First-principles data

- a-Si3N4 with 4.3 NH2/nm² and 4.3 NH/nm², reaction N-H* + MoO2Br2 → N-MoO2Br* + HBr at a full inhibitor layer of acetic acid (bound by AcOH + NH2* → C2H3O2* + NH3; 4.3 per nm²), less one molecule per cell,, 1.16 nm² cell, gas at 10 Pa: transition-state theory on optB88-vdW//r2SCAN+rVV10 (remark: not checked against measurements; its edge-sharing tetrahedra may be unusually reactive; one patch of a glass that a learned potential made; the slab has a lower form; with estimated vibrations) Arrhenius activation energy of the reaction from the adsorbed state at 400 °C 1.27 eV, log10(k/s⁻¹) from the adsorbed state at 400 °C 3.7, log10 of the reverse rate constant in s⁻¹ at 400 °C 11.4, log10 of the reactive uptake coefficient at 400 °C -4.4
- Sn at the Σ5 (001) twist grain boundary in bcc Mo, one solute atom per 0.99 nm²: RPBE (remark: only its sign in r2SCAN was checked against measurements) Rice-Wang strengthening energy per solute atom (positive = strengthening, negative = embrittling), solute left at its as-cleaved site -1.38 eV
- monoclinic HfO2 (space group P21/c), F on O's site next to a vacancy of O, charge 0, spin 1/2, on the O site with 4 Hf at a mean 2.20 Å and the O site with 3 Hf at a mean 2.08 Å, about C1 symmetry, nucleus: O with 4 Hf at 2.11 to 2.25 Å, 3.92 Å from the atom with the most spin: r2SCAN on HSE06 geometries electric quadrupole interaction constant eQV_zz/h of O-17 -1.38 MHz, Voronoi spin population of the atom 0.048 electrons
- intermediate in the aqueous oxidation of the Ge-Si bond of Ge(SiH3)(OH)2-SiH3 (a cluster model of SiGe) by H2O2 with HCl, 3 further explicit waters, etchant at 1 mol/L, its parts already together, multistep oxidation; at this point: with the bond broken and nothing in its place: B3LYP-D4/C-PCM Ge(central)–Si(leaving) bond length 4.535 Å
- Na + Br system (two neutral atoms in free space), lowest electronic state found, relative to the separate atoms: scalar-relativistic CCSD(T) (remark: not checked against measurements) potential energy of interaction with the atoms 1.8 Å apart 0.160 eV, potential energy of interaction with the atoms 2 Å apart -2.243 eV
- aqueous Si-O scission with HF2⁻ as the etching species (Si(OSiH3)F2-OSiH3 cluster for SiO2), 3 further explicit waters, etchant at 1 mol/L, associative path: r2SCAN-D4/SMD//B3LYP-D4 (remark: this method missed its lab check) ΔG of the reactant complex vs. separated reactants (25 °C) 21.6 kJ/mol, Gibbs energy change from the separated reactants to the first intermediate (adduct) at 25 °C -2.3 kJ/mol, ΔG‡ of TS2 measured from the separated reactants at 25 °C (Si–F formation with 3 H transfers) 18.7 kJ/mol, Gibbs energy ΔG of the 2nd intermediate (addition complex) relative to the infinitely separated reactants at 25 °C -7.8 kJ/mol, relative free energy ΔG of the adduct INT3 at 25 °C with the separated reactants as reference -10.4 kJ/mol, G_rel of the 3rd TS (Si-O bond-breaking step, T = 25 °C, zero at isolated reactants) 1.2 kJ/mol
- H-passivated Si(100)-2×1 (one H on every dimer atom) after an uptake of 3.4 HCl/nm², recoil ejection of Cl from the surface, kick along the outward normal to the Cl atom, which has 1 Cl-Si bond to the surface and is outermost, 1.18 nm² cell at 0 K: r2SCAN+rVV10 on r2SCAN geometries (remark: the same calculation in r2SCAN missed its lab check on differences between elements' cohesive energies) energy required to fully detach neutral Cl without re-optimisation of any atomic positions 4.54 eV
- θ-tantalum nitride: r2SCAN + spin-orbit coupling (remark: not checked against measurements) EPC constant λ 0.0513, transport e-ph coupling strength in the a direction, λ_tr,a 0.0569, c-axis transport electron–phonon coupling constant 0.0651, ω_ln (log-averaged phonon frequency) 22.7 meV
- Al + Bi system (two neutral atoms in free space), lowest electronic state found, relative to the separate atoms: scalar-relativistic r2SCAN (remark: not checked against measurements) potential energy of interaction with the atoms 0.25 Å apart 10113.8 eV, potential energy of interaction with the atoms 0.3 Å apart 6512.4 eV, potential energy of interaction with the atoms 0.35 Å apart 4409.9 eV, potential energy of interaction with the atoms 0.4 Å apart 3090.7 eV, potential energy of interaction with the atoms 0.45 Å apart 2212.8 eV, potential energy of interaction with the atoms 0.5 Å apart 1615.6 eV
- polar orthorhombic (Pca21) HfO2 with Er on 6.25% of the cation sites and compensating vacancies on 1.56% of the O sites, (111) film at -2% biaxial strain, one quasi-random Hf30Er2O63 cell, single domain, axis 1 the long one and 3 along the polarization as counted from fluorite: DFT-LDA (remark: not checked against measurements) piezoelectric modulus d33,f of a laterally clamped film along the surface normal -2.43 pm/V
- non-crystalline In-Zn oxide of metal composition In:Zn = 2:1, Zn atom (bonded to 4 O at 1.91 to 1.98 Å), defect-free, quenched sample 2: r2SCAN with semicore states (remark: such values missed their lab check; a learned potential made the glass) QCC C_Q for Zn-67 12.7 MHz
- near-interface Si dangling bond with three Si neighbours in HfO2/SiO2/Si(001), 0.4 Å into the Si from interface 1, the upper (001) face of Si against SiO2, total charge +1, reaction: Si-H + H on an anion → bare Si + H2: r2SCAN + harmonic transition-state theory (remark: one path at one site in one model; the reactants have a lower arrangement; only H's modes are counted; no tunnelling; the same calculation in HSE06 missed its lab check) forward-rate isotope ratio, H over D, at T = 125 °C 5.7, forward-rate isotope ratio, H over D, at T = 400 °C 3.0